Computed values

Formula & System & Method & Remark & Bulk-referenced out-of-plane strain between cation planes 7 and 8 (labeled from the higher-vacuum-level side) [%] \\
\hline
freestanding MgO thin film with (100) surfaces and 8 cation layers derived from the Fm-3m rocksalt structure & 2×2 in-plane cell, uptake of 4 HF per face per 35 Å² & r²SCAN+rVV10 & not checked against measurements; it may have no barrier to the lower form; sensitive to the arrangement of H; only metastable & 17.8 \\